Computed values

Compound & Space group & Case & Theory & Remark & Principal component of A(¹⁷⁷Hf) with the smallest absolute value [MHz] & Intermediate-magnitude principal value of the ¹⁷⁷Hf hyperfine tensor [MHz] & Largest-magnitude principal value of the ¹⁷⁷Hf hyperfine tensor [MHz] \\
\hline
monoclinic HfO2 & P21/c & Sr on Hf's site next to a vacancy of O, charge +1, spin 1/2, on the O site with 3 Hf at a mean 2.08 Å, about C1 symmetry, nucleus: Hf with 7 O at 2.02 to 2.26 Å, 4.19 Å from the atom with the most spin & HSE & this charge is never the stable one; the isotropic part lacks core polarization & 0.73 & 0.91 & 4.22 \\